First-principles data

Formula	Space group	Case	Method	Remark	Result
W	Pm-3n	interstitial O, most stable site, O next to 5 W, O taken from O2 gas	PBEsol on rescaled r2SCAN geometries	the same calculation in r2SCAN missed its lab check on heats of solution	heat of solution without zero-point correction -0.60 eV; ZPE-corrected solution energy (ZPE from r2SCAN) -0.54 eV
Ag on Ta's site in amorphous Cu50Ta50	-	mean over sites	RPBE on r2SCAN geometries	the same calculation in r2SCAN missed its lab check; a learned potential made the glass; only 2 sites gave a value; sites were chosen for an easy hop of the host's atom	ΔQ relative to Ta self-diffusion (ΔE_m − E_b, vacancy mechanism, E_b > 0 for attraction) -0.33 eV
Ge–Si bond oxidation in GeH(SiH₃)(OH)-SiH₃ (SiGe model cluster) by aqueous HO₂⁻	-	stepwise oxidative pathway, 1 M etchant, 3 added explicit waters	ωB97M-V/C-PCM//B3LYP-D4	this method missed its lab check; ωB97M-V's barriers for Ge and SiGe are far above those from measured etch rates	Gibbs free energy barrier at 25 °C (largest rise from the reactants or any preceding minimum) 26.9 kJ mol⁻¹; log10 of the Eyring rate constant per bond (s⁻¹) at 25 °C and 1 M etchant 8.1
Mo(110) (clean surface)	-	surface Mo atom (bonded to 10 Mo, and to 2 Cl of the adsorbate; 0.1 Å above the adsorbate-free surface's top heavy atom) beside reacted InCl3 (split into In (on Mo) and 3 × Cl (on Mo)), coverage 0.89 × 10¹⁴ cm⁻²	r2SCAN+rVV10	other products may be lower	min. Mo-Mo bond distance 2.67 Å; longest Mo–Mo bond length 3.17 Å; min. Mo-Cl bond length (Cl in adsorbate) 2.60 Å; Mo-Cl bond length to adsorbate (max) 2.62 Å
reaction Ru(dmbd)(CO)2* → Ru(dmbd)(CO)* + CO* on Ru(10-15)	-	dmbd: 2,3-dimethylbutadiene	r2SCAN+rVV10//rev-vdW-DF2	the same calculation in rev-vdW-DF2 missed its lab check; a bond is so stretched that an adsorbate may be little more than its pieces; the barrier may be far too high, as the path may not begin at the reactant's lowest pose; the path may not begin at the reactant's pose	barrier height from the adsorbed reactant to the transition state 0.55 eV
gaseous BEt3	-	name: triethylborane	r2SCAN-D4//ωB97X-D3(BJ)	-	IE_ad 8.73 eV
the fifth intermediate in the aqueous cleavage of the Si-N bond of Si(NH2)2(OH)-N(SiH3)2 (a cluster model of silicon nitride) by water (helped by H3PO4)	-	3 further explicit waters, etchant at 1 mol/L, associative path; at this point: adduct	ωB97M-V/SMD//B3LYP-D4	-	Si-N Wiberg bond order (bond to the leaving group) 0.68; central Si atomic charge (IAO) 1.78 e; IAO charge on the leaving N -1.34 e
AlIr	Pm3̄m	slip by 1/2[1-11] on (110), normal strain of −3% across the plane (negative = compressive), σ_⊥ held at the resulting value and its work included	LDA on r2SCAN geometries	not checked against measurements; the energy rises all the way to the end	unstable stacking fault energy γ_usf with relaxation only normal to the slip plane 1847 mJ/m²
Mo(C₆H₆)₂ adsorbed on amorphous Si₃N₄ with 4.3 NH₂ and 4.3 NH per nm²	-	adsorbed as the whole molecule, 0.86 per square nanometre	r2SCAN+rVV10	one small patch, and a learned potential made the glass; the surface is metastable, as it has a lower form	total Bader charge summed over the adsorbate atoms, net of nuclear charge 0.01 e; vacuum level shift upon adsorption 0.07 eV
amorphous SiO2 with 4.1 OH per nm²	-	band of the antisymmetric C-H stretch of CH2 bonded to two C (mixed with the antisymmetric C-H stretch of CH2 bonded to C and Si; one mode per cell) at the reacting site after the step O-H* + Si(nPr)Cl3 → O-Si(nPr)Cl2* + HCl, 1.5 nm² cell	rev-vdW-DF2	such values missed their lab check in r2SCAN+rVV10; one small patch, and a learned potential made the glass; the product may have lower forms	ν̃_harm 2952 cm^-1
single Cu adatom on Cu(100) at +3% biaxial strain	-	-	transition-state theory on RPBE with r2SCAN+rVV10's prefactor	not checked against measurements	jump rate per path along the easiest diffusion direction at 25 °C 1400 s⁻¹; jump rate per path along the easiest diffusion direction at 100 °C 110000 s⁻¹; jump rate per path along the easiest diffusion direction at 250 °C 1.6e+07 s⁻¹; jump rate per path along the easiest diffusion direction at 400 °C 2.5e+08 s⁻¹
adsorbed CHNH₂ on Si-terminated tetragonal WSi₂(112)	-	-	r2SCAN+rVV10//rev-vdW-DF2	the same calculation in rev-vdW-DF2 missed its lab check; the surface itself rearranges	reaction energy to form it from the gases CH₄, NH₃ and H₂ 1.22 eV